| Formula | Space group | System | Theory | Remark | Surface energy [J/m^2] |
|---|---|---|---|---|---|
| ZrPS | P4/nmm | (100) surface, 3.6 Å film | MACE-MPA-0 (machine-learned potential) | - | 0.5 |
| Sc₃RhAl₃Sn₂ intermetallic | P6̄2m | (101̄0) face, 12.0 Å thick film | r2SCAN+D3(BJ)+SOC | - | 1.4 |
| niobium titanium vanadium oxide Nb₂TiVO₈ | Imm2 | (010) face, 10.0 Å thick film | HSE06 | doubtful: it includes the strain energy of another functional's geometry | 0.7 |
| SrIrBN | P4/nmm | (100) surface, 9.4 Å film | r²SCAN | - | 1.6 |
| Mg₂Y₃ intermetallic | P4/mmm | (101) face, 10.9 Å thick film | HSE06 | doubtful: it includes the strain energy of another functional's geometry | 1.0 |
| In3Ga2P4Sb | Cm | (010) surface, 6.2 Å film | TM | doubtful: it includes the strain energy of another functional's geometry | 0.7 |
| sodium yttrium thallium chloride NaYTl₂Cl₆ | R3̄ | (112̄0) face, 11.3 Å thick film | r²SCAN | - | 0.3 |
| SrIrCuO5 | C2/c | (110) surface, 10.1 Å film | r²SCAN | - | 0.5 |